| crystal | symmetry | case | functional | remark | energy of substitution [eV] |
|---|---|---|---|---|---|
| V2MgO6 | C2/m, no. 12 | hydrogen dopant on an oxygen site (H_O) (2-fold site), 1 in 36 | GGA-PBEsol | doubtful: this method may have relaxed the cell to another structure than the given one | 3.82 |
| Ru3MoSi2 | P4/mmm, no. 123 | platinum dopant on a ruthenium site (Pt_Ru) (13-fold site), 1 in 12 | r²SCAN | - | -0.12 |
| Ni3B | P1, no. 1 | iron dopant on a nickel site (Fe_Ni) (next to 3 B and 10 Ni), 1 in 24 | HSE | doubtful: it includes the strain energy of another functional's geometry | -1.65 |
| GeSi11C2 | R3m | N substituting for C (site 1 of 2), 1 in 6 | MACE-MPA-0 (machine-learned potential) | - | -1.15 |
| monoclinic WZnO4 | - | arsenic dopant on an oxygen site (As_O) (2-fold site), 1 in 16 | WC | doubtful: it includes the strain energy of another functional's geometry | 7.08 |
| Zn7CdTe8 | P3m1, no. 156 | gallium dopant on a zinc site (Ga_Zn) (site 5 of 7), 1 in 21 | r2SCAN+D3(BJ) | doubtful: it includes the strain energy of another functional's geometry | 1.34 |
| Ga4Cr | R-3m, no. 166 | titanium dopant on a chromium site (Ti_Cr), 1 in 5 | GGA-PBEsol | - | 1.17 |
| TaSr2N3 | C2/c, no. 15 | selenium dopant on a nitrogen site (Se_N) (site 1 of 4), 1 in 12 | LDA | doubtful: it includes the strain energy of another functional's geometry | 2.23 |
| NaRbS | P4/nmm, no. 129 | silver dopant on a sodium site (Ag_Na), 1 in 8 | WC | doubtful: it includes the strain energy of another functional's geometry | 1.48 |
| TiS | P-6m2, no. 187 | manganese dopant on a titanium site (Mn_Ti), 1 in 18 | r²SCAN | - | 2.04 |
| PdZrAs | P6_3/mmc, no. 194 | silver dopant on a palladium site (Ag_Pd), 1 in 12 | BEEF-vdW | - | 1.58 |
| CoPtO2 delafossite | - | tungsten dopant on a platinum site (W_Pt), 1 in 7 | GGA-PBEsol | doubtful | 0.01 |
| Mn5Li7O12 | P2/m, no. 10 | ruthenium dopant on a manganese site (Ru_Mn) (site 1 of 3), 1 in 10 | GGA-PBEsol | - | 2.24 |
| Co3PdSiGe3 | Cm, no. 8 | indium dopant on a palladium site (In_Pd), 1 in 4 | r2SCAN+SOC | doubtful: it includes the strain energy of another functional's geometry | 1.73 |
| AuNi3C | Pm-3m, no. 221 | boron dopant on a carbon site (B_C), 1 in 7 | r²SCAN | - | -0.27 |
| Al8CuRh2 | C2/m, no. 12 | germanium dopant on an aluminum site (Ge_Al) (13-fold site), 1 in 24 | r2SCAN+SOC | - | 0.57 |
| roquesite (InCuS2) | - | niobium dopant on an indium site (Nb_In), 1 in 8 | GGA-PBEsol | - | 0.63 |
| ZrP2O7 | Pnnm, no. 58 | silicon dopant on a phosphorus site (Si_P), 1 in 8 | r²SCAN | - | 1.01 |
| AlZnCuSc | F-43m, no. 216 | manganese dopant on a scandium site (Mn_Sc), 1 in 8 | HSE | doubtful: it includes the strain energy of another functional's geometry | 1.48 |
| A15 AlNb3 | Pm-3n, no. 223 | cadmium dopant on a niobium site (Cd_Nb), 1 in 24 | r2SCAN+SOC | doubtful: it includes the strain energy of another functional's geometry | 0.31 |
| Pd3Co5 | I4/mmm, no. 139 | zinc dopant on a cobalt site (Zn_Co) (next to 8 Co and 4 Pd), 1 in 20 | LDA | doubtful: it includes the strain energy of another functional's geometry | -0.72 |
| NbTaTi2N4 | I4/mmm, no. 139 | carbon dopant on a nitrogen site (C_N) (next to 1 Nb, 1 Ta and 4 Ti), 1 in 20 | PET-MAD-S 1.6 (machine-learned potential) | - | 0.80 |
| Ga4NP2Sb | Pmm2, no. 25 | selenium dopant on an antimony site (Se_Sb), 1 in 4 | LDA | doubtful: it includes the strain energy of another functional's geometry | -1.25 |
| CaF2 | Fm-3m | Zr substituting for Ca, 1 in 8 | r2SCAN+rVV10 | - | 4.07 |